Simulation summary

400 °C-annealed GaSb with an AlSb content of 14% and zinc doping of 10^19.3 cm⁻³ (growth conditions: 600 °C, anion share 0.9, 10^−1 bar hydrogen) by r2SCAN → log10 of the holes per cm³ 19.30, log10 of the solubility per cm³ 20.73, supersaturation -0.746 eV
Fe2Si2Zr (I4/mmm, tetragonal) by r²SCAN → net magnetic moment 0.00 μB per atom
LaRhSb (Pnma, orthorhombic) by r²SCAN → formation energy -1.10 eV per atom
IrPS (Pca21) by TASK → calculated excess of the least direct gap over the band gap in TASK 0.75 eV
Si: silicon with 1 O and 3 H added, in charge state −1, structure a3d898 by PBEsol → energy from the start -0.20 eV
ErIr2Sc (Fm-3m, cubic) by r²SCAN → volume 17.9 Å³ per atom
GePdPt (Pnma, orthorhombic) by r²SCAN → formation energy -0.45 eV per atom
TaV (Cmmm, orthorhombic) by r2SCAN+rVV10 → largest atomic moment 1.17 μB, magnetisation 0.00 T, size of the spin polarisation at Fermi level 0.0 %, lead of parallel spins over the best other order -41 meV per magnetic atom